DFT results

[HSE06 + SOC] scheelite-type AgIO₄: intrinsic Seebeck coefficient along the a axis at 900 K = -805 μV/K, intrinsic c-axis thermopower at 900 K = -878 μV/K